## orthorhombic TaNb2N3 (010) surface (space group Amm2), 4.4 Å thin film
rev-vdW-DF2 results
calculated band gap Eg: 0.00 eV